Simulation summary

When GaV3N [Cmcm, #63] is calculated with r2SCAN meta-GGA, the E_surf for the lowest-energy termination of the most easily formed face in the N-rich limit is 1.77 J/m2 and the WF of the most easily formed facet in its most stable termination at the nitrogen-rich chemical potential limit is 4.35 eV.